Computed values

r2SCAN molecular dynamics run on clean Si(100)-p(2×2) (buckled dimers) + 1.7 HF/nm², recoil ejection of H from the surface, H recoil perpendicular to and away from the surface, site 0.07 Å below the outermost atom, 1 H–Si surface bond, cell area 1.18 nm², 0 K (remark: this method missed its lab check on differences between elements' cohesive energies) finished: recoil ejection threshold = 3.58 eV, minimum recoil energy for ejection over the removal energy at frozen geometry = 1.03
r2SCAN molecular dynamics run on β-Si3N4(0001) with 6.0 F and 6.0 NH per nm², recoil ejection of NH from the surface, outward momentum normal to the surface imparted to the entire NH moiety, attached via 2 N–Si bonds with its N lying 1.32 Å beneath the topmost atom, 1.50 nm² simulation cell, 0 K (remark: not checked against measurements; the threshold for a recoil of one of its atoms alone could be quite different) finished: recoil ejection threshold = 11.8 eV, minimum recoil energy for ejection over the removal energy at frozen geometry = 1.55